Calculated properties

At the r2SCAN level, monoclinic HoMnFeGeC [C2/m, No. 12] shows a volume per atom of 14.3 Å^3/atom.
According to r²SCAN+U, rhombohedral Mo₈O₂₁ [R3̄m, No. 166] has a volume per atom of 17.2 Å^3/atom.
According to r2SCAN, Ta3B [Pmmm] has a ΔE_f of -0.44 eV per atom.
According to r²SCAN+U, triclinic Ni₃TiO₅ [P1, No. 1] has a net spin moment of 0.00 μB/atom.
At the r2SCAN level, trigonal Fe₃Ga₂Te₆ [P3̄m1, No. 164] shows a maximum local moment m_max of 3.34 μ_B, a magnetization of 0.00 T, a magnitude of the spin polarization at the Fermi level of 0.00 % and a ferromagnetic stabilization energy relative to the lowest competing magnetic order of -133 meV per magnetic atom.
According to r²SCAN+rVV10, triclinic AuSbO [P1̄, No. 2] has a ΔE_f of -0.75 eV per atom.
According to r2SCAN, cubic HfNbCu₂ [Pm3̄m, No. 221] has a crystallographic density D_x of 10.48 g/cm^3, an energy relative to competing phases of 183 meV per atom, a cohesive energy of 5.10 eV per atom and a N(E_F) of 0.89 per eV per atom.
According to a learned potential, quasi-harmonic to first order, on a structure that the potential relaxed and DFT didn't, orthorhombic BeMnAl₂O₆ [Pnma, No. 62] has a MLIP-predicted CLTE at room temperature, averaged over the three axes of 5.3 ppm/°C, a mean linear thermal expansion coefficient from 300 to 1000 K predicted by a machine-learning potential of 7.5 ppm/°C, an average Grüneisen parameter at room temperature from a machine-learning potential of 1.21, a (∂P/∂T)_V at room temperature from a machine-learned interatomic potential of 3.69 MPa/K, an α_a(300 K) from a machine-learned interatomic potential of 5.3 ppm/°C and a linear thermal expansivity parallel to b at room temperature (machine-learned force field) of 4.8 ppm/°C.
According to r2SCAN, Fe4Co4Si3 [I-4m2] has a maximum local moment m_max of 2.94 μ_B, a magnetization of 1.30 T, a magnitude of the spin polarization at the Fermi level of 93 % and a ferromagnetic stabilization energy relative to the lowest competing magnetic order of 31 meV per magnetic atom.
At the r2SCAN level, orthorhombic chrome carbide [Cmcm, No. 63] shows a maximum local moment m_max of 1.16 μ_B, a magnetization of 0.00 T, a magnitude of the spin polarization at the Fermi level of 0.00 % and a ferromagnetic stabilization energy relative to the lowest competing magnetic order of -62.1 meV per magnetic atom.
According to r2SCAN, ZrFeSn2 [Cmmm] (remark: the magnetic order is undecided) has a net spin moment of 0.66 μB/atom.
According to r2SCAN, tetragonal HfMn₂H₂ [I4̄, No. 82] has a K_0 of 67 GPa.
At the r2SCAN level, monoclinic Ca₅VP₄ [C2/m, No. 12] shows a ΔE_f of -1.19 eV per atom.
According to r²SCAN+rVV10, RuO4 [C2/c] has a computed band-gap energy of 2.62 eV.
At the HSE06 level, spinel zinc cobaltite (no spin) shows a ΔE_f of -1.47 eV per atom.
According to PBEsol, cubic TiCr₂Ga [Fm3̄m, No. 225] has a ΔE_f of 0.00 eV per atom.